Computed values

PET-OMAD-S (machine-learned potential) run on ordered Mg0.5Hg0.5SiAs2 (space group Fmm2) finished: V/N = 23.6 Å^3/atom
r²SCAN run on CuAlF4 (space group P-43m) finished: a = 4.332 Å, crystal density = 3.402 g cm⁻³, avg. NN distance rNN = 1.748 Å, shortest Al–neighbor distance in the first coordination shell = 1.685 Å, d_max from Al to its first coordination shell = 1.685 Å
GW (G₀W₀@r²SCAN) run on PbMg2ZnSe4 (space group Pm), cell parameters taken from PbCd2ZnSe4 finished: theoretical lowest direct bandgap = 2.754 eV
SevenNet-l3i5 (machine-learned potential) run on Y2Ni5Si2 (space group P4/mmm) finished: min. optical phonon freq. at Γ (imag. as negative) = 71.36 1/cm